Formula & Space group & observed & Theory & Result \\
\hline
C5H9CdClN2S3 & P-1 & - & r²SCAN+rVV10 shifted to the HSE06 gap & refractive index at 589 nm (at 46° from a) 1.72; refractive index at 589 nm (at 49° from c) 1.77; refractive index at 589 nm (at 35° from b) 2.03 \\
Ti4V2Mo & R-3m & - & r2SCAN meta-GGA & states at the Fermi level per eV per atom of its element (Ti 3d) 0.61; states at the Fermi level per eV per atom of its element (V 3d) 0.38; states at the Fermi level per eV per atom of its element (Mo 4d) 0.34 \\
LaCuSi2 & Cmcm & - & r2SCAN meta-GGA & plasma frequency 3.57 eV; rms Fermi velocity 6.04 ×10⁵ m/s; resistivity times mean free path 24.6 ×10⁻¹⁶ Ω m²; lowest plasma frequency 3.31 eV; highest plasma frequency 4.02 eV; resistivity times mean free path along best axis 20.7 ×10⁻¹⁶ Ω m² \\
Mg3MoH6 & R-3 & - & r2SCAN meta-GGA & nearest neighbours (Mo–H) 1.83 Å; nearest neighbours (Mg–H) 1.95 Å \\
TeSe$_{3}$O & P1 & - & r²SCAN+rVV10 & electrons per atom (filled shells, Te 5s) 1.6; band centre from the valence band top (filled shells, Te 5s) -10.87 eV; electrons per atom (filled shells, Te 5p) 2.4; band centre from the valence band top (filled shells, Te 5p) -4.80 eV; electrons per atom (filled shells, Se 4p) 4.0; band centre from the valence band top (filled shells, Se 4p) -2.76 eV \\
Al$_{2}$Cu$_{2}$PdCoHf$_{2}$ & P-4m2 & - & r2SCAN meta-GGA & field gradient Vzz (Hf) 1.03 ×10²¹ V/m²; field gradient's asymmetry (Hf) 0.81; quadrupole coupling size (Hf) 83.8 MHz; highest NQR line (Hf) 16.7 MHz; field gradient Vzz (Co) 0.34 ×10²¹ V/m²; field gradient's asymmetry (Co) 0.15 \\
Pd$_{6}$Sn$_{2}$Se (palladium tin selenide) & P-62m & - & r2SCAN meta-GGA & mean Bader basin volume (Pd) 16.9 Å³; mean Bader basin volume (Sn) 16.2 Å³; mean Bader basin volume (Se) 16.4 Å³ \\
Zr$_{12}$AlSn$_{3}$ intermetallic & P4/mmm & - & r2SCAN meta-GGA & states at Fermi level with spin-orbit coupling 0.84 per eV per atom \\
SrPt$_{2}$Al$_{3}$ intermetallic & C2/m & - & r2SCAN meta-GGA & elastic constant (C11) 180 GPa; elastic constant (C12) 76.0 GPa; elastic constant (C13) 70.6 GPa; elastic constant (C22) 180 GPa; elastic constant (C23) 80.4 GPa; elastic constant (C33) 137 GPa \\
La$_{2}$MgPt$_{3}$Ge$_{4}$ (lanthanum magnesium platinum germanide) & P-4m2 & - & r2SCAN meta-GGA & colour CIELAB (L*) 72; colour CIELAB (a*) -1; colour CIELAB (b*) 1; colour CIELAB (C*) 2 \\
LaTaIr$_{2}$Al intermetallic & I-4m2 & - & r2SCAN meta-GGA & formation energy -0.82 eV/atom \\
rock salt indium monotelluride & - & bulk modulus 69.7 GPa (6-coordinate) & r²SCAN+rVV10 & bulk modulus 50 GPa \\
YSc$_{2}$HfRh$_{4}$ intermetallic & R-3m & - & r2SCAN meta-GGA & nearest neighbours (Hf–Rh) 2.72 Å; nearest neighbours (Sc–Rh) 2.73 Å; nearest neighbours (Y–Rh) 2.88 Å \\
PbGdCuSe3 & Cmcm & - & r²SCAN+rVV10 & electron density of states mass 3.9 m_e; effective density of conduction states at 300 K 2e+20 per cm³; distance to the next conduction band of its spin 0.04 eV; hole mass 1.4 m_e; hole density of states mass 3.0 m_e; effective density of valence states at 300 K 1.3e+20 per cm³ \\
Co$_{3}$GeSb$_{5}$ & P2/m & - & r2SCAN meta-GGA & magnetic moment 0.03 μB/atom \\
ZnFeSnO$_{4}$ (zinc iron tin oxide) & P4$_{1}$22 & - & r²SCAN+U & formation energy -1.73 eV/atom \\